DFT results

1. α-quartz SiO2 (space group P3221), vacancy of Si next to interstitial H, net spin 1 μB at charge 0 and 0 μB at charge -1, in a metastable form at charge 0 and -1: r²SCAN offset ΔQ of the potential energy curve minima for charge states 0 and -1 3.08 amu^½ Å, maximum atomic displacement between charge states 0 and -1 0.37 Å
2. O-vacancy defect near the interface between HfSiO$_4$ and Si(001), in amorphous HfSiO$_4$, 5.6 Å from interface 1 (HfSiO$_4$ on the top Si(001) surface), site bonded to 1 Hf and 1 Si: HSE06 (remark: one site in one model; a metastable level; not converged with the cell's size; a lower structure may be missing; this method missed its lab check; includes rebonding) total mass-weighted displacement, +2/+1 19.7 amu^½ Å
3. a Ge vacancy near the interface of HfO2 on Ge(001), 0.5 Å into the Ge from interface 1, the upper (001) face of Ge against HfO2, at a site bonded to 2 Ge + 2 O: HSE06 (remark: one site in one model; one charge is only metastable; includes a wider rearrangement of the stack; not converged with the cell's size; this method missed its lab check; includes rebonding) total mass-weighted displacement, -1/-4 36.0 amu^½ Å
4. Si_Ga substitutional defect near the Si$_3$N$_4$/GaN interface, polar-face model, 1.5-Å depth in GaN relative to interface 2, (000-1) (N-polar) GaN face adjoining Si$_3$N$_4$, bonded to 4 N atoms: HSE06 (remark: one site in one model; one charge is only metastable; this method missed its lab check; includes rebonding) total mass-weighted displacement, +1/-1 7.7 amu^½ Å
5. hexagonal lanthanum oxide (space group P-3m1, no. 164), Sb incorporated on the La sublattice ($\mathrm{Sb_{La}}$), total magnetic moment 0 μB for q = 0 and 1 μB for q = -1: r²SCAN (remark: one charge is never the lowest (negative U)) offset ΔQ of the potential energy curve minima for charge states 0 and -1 6.82 amu^½ Å, maximum atomic displacement between charge states 0 and -1 0.54 Å
6. baddeleyite-type hafnium oxide, O monovacancy paired with Lu incorporated on the Hf sublattice ($\mathrm{V_{O}}$–$\mathrm{Lu_{Hf}}$), O sublattice position coordinated by 3 Hf atoms, mean separation 2.08 Å, total spin magnetization 0 μB (charge state +1), 1 μB (charge state 0), metastable state of the 0 defect: HISS offset ΔQ of the potential energy curve minima for charge states +1 and 0 3.68 amu^½ Å, maximum atomic displacement between charge states +1 and 0 0.27 Å
7. MgO (magnesium oxide), Re incorporated on the Mg sublattice ($\mathrm{Re_{Mg}}$), total magnetic moment 1 μB for q = 0 and 0 μB for q = -1: DD-r²SCAN offset ΔQ of the potential energy curve minima for charge states 0 and -1 1.15 amu^½ Å, maximum atomic displacement between charge states 0 and -1 0.09 Å
8. Si (silicon), O interstitial paired with Al at a substitutional site ($\mathrm{O_{i}}$–$\mathrm{Al_{Si}}$), total magnetic moment 1 μB for q = 0 and 0 μB for q = -1: HSE06 (remark: one charge is never the lowest (negative U)) offset ΔQ of the potential energy curve minima for charge states 0 and -1 1.74 amu^½ Å, maximum atomic displacement between charge states 0 and -1 0.23 Å
9. rutile TiO2 (space group P42/mnm), Hg on Ti's site, net spin 0 μB at charge 0 and 1 μB at charge -1, in a metastable form at charge 0: r²SCAN (remark: one charge is never the lowest (negative U); depends on the cell's size) offset ΔQ of the potential energy curve minima for charge states 0 and -1 1.42 amu^½ Å, maximum atomic displacement between charge states 0 and -1 0.13 Å
10. rutile tin dioxide, Zn incorporated on the Sn sublattice ($\mathrm{Zn_{Sn}}$), total magnetic moment 3 μB for q = +1 and 2 μB for q = 0: HSE06 (remark: the same atoms are lower as another defect) offset ΔQ of the potential energy curve minima for charge states +1 and 0 3.22 amu^½ Å, maximum atomic displacement between charge states +1 and 0 0.24 Å
11. GaAs (gallium arsenide), C interstitial ($\mathrm{C_{i}}$), total magnetic moment 2 μB for q = 0 and 1 μB for q = -1: r²SCAN (remark: the spin is unsure) offset ΔQ of the potential energy curve minima for charge states 0 and -1 6.36 amu^½ Å, maximum atomic displacement between charge states 0 and -1 0.64 Å
12. beta-silicon nitride, Si on the N site paired with Al incorporated on the Si sublattice ($\mathrm{Si_{N}}$–$\mathrm{Al_{Si}}$), N sublattice position coordinated by 3 Si atoms, mean separation 1.73 Å, total spin magnetization 1 μB (charge state +3), 0 μB (charge state +2), metastable state of the +3 defect: DD-r²SCAN (remark: it has rearranged away from the named sites; one charge is never the lowest (negative U)) offset ΔQ of the potential energy curve minima for charge states +3 and +2 1.42 amu^½ Å, maximum atomic displacement between charge states +3 and +2 0.13 Å
13. beta-Ga2O3 (space group C2/m), Cd on Ga's site, on the Ga site with 6 O neighbours at a mean 2.00 Å, net spin 2 μB at charge +1 and 1 μB at charge 0: DD-r²SCAN offset ΔQ of the potential energy curve minima for charge states +1 and 0 2.79 amu^½ Å, maximum atomic displacement between charge states +1 and 0 0.21 Å
14. diamond-cubic Ge (space group Fd-3m), Bi on Ge's site next to C on Ge's site, net spin 1 μB at charge 0 and 0 μB at charge -1: HISS offset ΔQ of the potential energy curve minima for charge states 0 and -1 1.63 amu^½ Å, maximum atomic displacement between charge states 0 and -1 0.20 Å
15. HfZrO4 (space group Pc), Sr on Hf's site, net spin 1 μB at charge +1 and 0 μB at charge 0: r²SCAN (remark: the same atoms are lower as another defect) offset ΔQ of the potential energy curve minima for charge states +1 and 0 2.70 amu^½ Å, maximum atomic displacement between charge states +1 and 0 0.27 Å
16. diamond (carbon), O at a substitutional site ($\mathrm{O_{C}}$), total magnetic moment 0 μB for q = 0 and 1 μB for q = -1: HSE06 (remark: the spin is unsure; may be a broken-symmetry spin state) offset ΔQ of the potential energy curve minima for charge states 0 and -1 0.55 amu^½ Å, maximum atomic displacement between charge states 0 and -1 0.12 Å
17. tetragonal SrTiO3 (space group I4/mcm), Tc on Ti's site, net spin 0 μB at charge +3 and 1 μB at charge +2: r²SCAN (remark: depends on the cell's size; may include a distortion of the host itself) offset ΔQ of the potential energy curve minima for charge states +3 and +2 1.66 amu^½ Å, maximum atomic displacement between charge states +3 and +2 0.08 Å
18. H_i close to the Si(110)–SiO$_2$ boundary, distance to interface 2 = 3.0 Å, in a-SiO$_2$, CN(O) = 1 at q = +1, CN(Si) = 1 at q = -1: HSE06 (remark: one site in one model; a metastable level; its rebonding leaves an atom further out short of a bond; the H stays a proton, with its electrons on the stack's own atoms; its depth differs with its charge; this method missed its lab check; includes rebonding) total mass-weighted displacement, 0/-1 12.2 amu^½ Å
19. interstitial H near the orthorhombic HfO$_2$(100)/amorphous SiO$_2$ interface, depth of 2.8 Å in amorphous SiO$_2$ from interface 2, 1 O neighbor(s) in charge state +1, 1 Hf and 1 Si neighbor(s) in charge state -1: HSE06 (remark: one site in one model; its depth differs with its charge; this method missed its lab check; includes rebonding) total mass-weighted displacement, +1/-1 6.9 amu^½ Å
20. O vacancy in the near-interface region of amorphous SiO$_2$ on a single MoS$_2$ layer, a-SiO$_2$ side, 6.1 Å from interface 1, site with 2 Si nearest neighbors: HSE06+D3(BJ) (remark: one site in one model; this method missed its lab check; includes rebonding) total mass-weighted displacement, +2/0 26.2 amu^½ Å
21. substitutional S on the O site near the interface of amorphous HfO$_2$ on monolayer MoS$_2$, a-HfO$_2$ side, 1.2 Å from interface 1, site with 3 Hf nearest neighbors: HSE06+D3(BJ) (remark: one site in one model; a metastable level; includes a wider rearrangement of the stack; this method missed its lab check; includes rebonding) total mass-weighted displacement, +2/+1 18.9 amu^½ Å
22. interstitial H near the interface of SiO$_2$ on the polar faces of Al$_{0.25}$Ga$_{0.75}$N, 1.0 Å on the a-SiO$_2$ side of interface 1, Al$_{0.25}$Ga$_{0.75}$N(0001) metal face, +1 state bonded to 1 O, -1 state bonded to 1 Ga: HSE06 (remark: one site in one model; this method missed its lab check; includes rebonding) total mass-weighted displacement, +1/-1 11.4 amu^½ Å
23. AlAs (aluminum arsenide), Al on the As site ($\mathrm{Al_{As}}$), total magnetic moment 0 μB for q = +4 and 1 μB for q = +3: HISS (remark: one charge is never the lowest (negative U)) offset ΔQ of the potential energy curve minima for charge states +4 and +3 3.78 amu^½ Å, maximum atomic displacement between charge states +4 and +3 0.49 Å
24. monoclinic ZrO2 (space group P21/c), As on O's site, on the O site with 3 Zr neighbours at a mean 2.09 Å, net spin 1 μB at charge 0 and 0 μB at charge -1: r²SCAN (remark: it has rearranged away from the named sites; one charge is never the lowest (negative U)) offset ΔQ of the potential energy curve minima for charge states 0 and -1 2.09 amu^½ Å, maximum atomic displacement between charge states 0 and -1 0.14 Å